DFT results

r2SCAN+U predicts that FeNaKRbF6 (F-43m) has a ρ of 3.59 g cm⁻³ and a formation energy with respect to competing phases of 2 meV per atom.
r2SCAN+rVV10 predicts that Sr2B2N3I (P2_1) has a ρ of 3.62 g cm⁻³, a formation energy with respect to competing phases of 114 meV per atom and an atomisation energy per atom of 5.42 eV atom⁻¹.
r2SCAN0 gives Pd7BaClF15 (R3) a ρ of 6.01 g cm⁻³ and a formation energy with respect to competing phases of 50 meV per atom.
HSEsol predicts that Ag4PbMg7Ga4Se16 (P-4) has a ρ of 4.75 g cm⁻³.
r²SCAN predicts that TcW3Si8 (Cmcm) has a ρ of 9.10 g cm⁻³, a formation energy with respect to competing phases of 31 meV per atom, an atomisation energy per atom of 5.96 eV atom⁻¹ and a Fermi-level density of states of 0.18 per eV per atom.
r²SCAN predicts that Sn3Si2O(PO4)6 (R-3) has a ρ of 3.19 g cm⁻³, a formation energy with respect to competing phases of -5 meV per atom and an atomisation energy per atom of 5.44 eV atom⁻¹.
r²SCAN predicts that HfYB4 (P6/mmm) has a ρ of 7.88 g cm⁻³, a formation energy with respect to competing phases of -12 meV per atom, an atomisation energy per atom of 6.74 eV atom⁻¹ and a Fermi-level density of states of 0.21 per eV per atom.
r2SCAN+rVV10 predicts that BiCuS2 (Pnma) has a ρ of 6.47 g cm⁻³, a formation energy with respect to competing phases of -4 meV per atom and an atomisation energy per atom of 3.56 eV atom⁻¹. In experiments on it, the density is 6.38 g/cm³ (emplectite, 298 K).
r²SCAN gives Bi4CoMn4Na (C2/m) a ρ of 8.31 g cm⁻³, a formation energy with respect to competing phases of 145 meV per atom, an atomisation energy per atom of 2.82 eV atom⁻¹ and a Fermi-level density of states of 0.38 per eV per atom.
r2SCAN+rVV10 gives chalcopyrite GaSb0.5As0.5 a ρ of 5.50 g cm⁻³ and an atomisation energy per atom of 3.28 eV atom⁻¹.
r²SCAN gives KAcO (P4/nmm) a ρ of 3.55 g cm⁻³ and an atomisation energy per atom of 4.37 eV atom⁻¹.
r²SCAN gives V4Ta2O9 (P-3c1) a ρ of 7.17 g cm⁻³, a formation energy with respect to competing phases of 6 meV per atom and an atomisation energy per atom of 6.71 eV atom⁻¹.
r2SCAN+rVV10 gives Ga3ZnHgAs3Se2 (C2) a ρ of 6.03 g cm⁻³ and an atomisation energy per atom of 3.07 eV atom⁻¹.
r2SCAN+rVV10 gives WZnAl2 (I4/mmm) a ρ of 8.68 g cm⁻³, a formation energy with respect to competing phases of -21 meV per atom, an atomisation energy per atom of 4.54 eV atom⁻¹ and a Fermi-level density of states of 0.07 per eV per atom.
r2SCAN+rVV10 predicts that Sc2LiPSe2 (P-3m1) has a ρ of 4.01 g cm⁻³, a formation energy with respect to competing phases of 9 meV per atom and an atomisation energy per atom of 4.95 eV atom⁻¹.
r²SCAN gives Nb4HfBa3O15 (P4bm) a ρ of 6.14 g cm⁻³, a formation energy with respect to competing phases of 25 meV per atom and an atomisation energy per atom of 6.73 eV atom⁻¹.